Computed values

VPt3 (Pm-3m), Ta substituting for V, 1 in 8 by GGA-PBE -> mean density of states in a window of roughly ±0.4 eV centred on E_F 0.997 states/eV per atom, degree of spin polarisation around E_F 69.70 %, net spin magnetic moment per cell 9.841 μB, highest spin moment of any atom 1.576 μB
W2S3O3 (Fmmm, orthorhombic) by r²SCAN -> atomic volume 18.8 Å³/atom
SnBiSbTe4 (C2/m, monoclinic), atomically thin sheet, 1 layer by rVV10 (remark: doubtful) -> IP 5.20 eV
hcp Sr (P63/mmc, hexagonal), (10-10)-oriented surface, 10.9 Å film by GGA-PBEsol -> specific surface energy 0.40 J/m^2
Ti3Al2N5 (C2/m, monoclinic) by GGA-PBEsol -> enthalpy of formation -1.60 eV atom⁻¹
RuNiSi4 (P4/mmm) by GGA-PBE -> C33 204.5 GPa, C44 70.80 GPa
BeHg3Zn2S6 (Cm) by r²SCAN -> lattice parameter along the a axis 20.71 Å, unit cell dimension b 3.913 Å, c-axis length 6.806 Å, angle β between the conventional lattice vectors a and c 109.0 degrees
rutile-type SiO2, (1 0 0)-oriented surface, 10.6 Å film by r²SCAN -> EA 3.38 eV [experiment: SiO2 (amorphous): electron affinity 0.9 eV (300 K, approximate)]
Sc6InGa2N9 (P-31m) by GGA-PBE -> ΔH_mix relative to Sc2GaN3 (P-3m1) and Sc2InN3 (P-3m1) 10.96 meV/atom
NbMoReS6, atomically thin sheet by r²SCAN -> IP 5.82 eV
HfZr2TiO8 (Fmm2, orthorhombic), Cl on the O site (Cl(O)) (4-fold site), 1 in 16 by GGA-PBE -> net spin magnetic moment per cell 1 μB, highest spin moment of any atom 0.780 μB
Na2Cd3S4 (P-43m, cubic), Pt on the Na site (Pt(Na)) (site 2 of 2), 1 in 8 by GGA-PBEsol -> net spin magnetic moment per cell 1.058 μB, highest spin moment of any atom 0.526 μB
wurtzite CdTe, (11-20)-oriented surface, 9.2 Å film by DFT-LDA -> EA 4.12 eV [experiment: CdTe (F-43m): electron affinity 4.28 eV (p-type)]
MnFe3 (C2/m, monoclinic) by MEAM (force field) (remark: without LO-TO splitting) -> highest optical phonon frequency at Γ 247 1/cm
Zr2Ti3N5 (R-3m, rhombohedral) by GGA-PBE -> mean density of states in a window of roughly ±0.4 eV centred on E_F 0.382 states/eV per atom
SnGeO4 (Cmmm, orthorhombic) by PBE0@PBE -> calculated direct band gap 3.492 eV